FeMn4 [I4/m], on the lattice of FeNi4
functional: r2SCAN
net magnetic moment μ: 0.7 μB/atom

Cs$_2$MgSiS$_4$ [I$\bar{4}$2m, no. 121]
functional: HSE06
volume: 29 A^3/atom

Mo$_4$N$_3$ [Cmmm, no. 65]
functional: HSE06
volume: 11 A^3/atom

AgNi2AlO4 [I-42m], +1.2% biaxial strain in the (110) plane
functional: r²SCAN+rVV10
net magnetic moment μ: 0.5 μB/atom

CaMn$_2$As$_2$ [P$\bar{3}$m1, no. 164], +3% equibiaxial strain in (0001), other strain components zero
functional: HSE06
remark: not the ground state; without LO-TO splitting
highest Γ-point phonon frequency: 207 1/cm

Sn2SiGeO8 [I-4m2]
functional: HISS
elastic stiffness c13: 169.4 GPa
elastic stiffness c33: 475.8 GPa
elastic stiffness c44: 74.74 GPa
Poisson's ratio (Voigt–Reuss–Hill average): 0.333
polycrystalline longitudinal sound velocity: 7.834 km s⁻¹
shear sound speed (polycrystalline): 3.923 km s⁻¹

MgCdZn2O4 [P-42m]
functional: r2SCAN
formation energy: -1.8 eV atom⁻¹

Au$_3$TaSSe$_3$ [R3m, no. 160]
functional: HSE06
m$_e$*: 0.24 m_0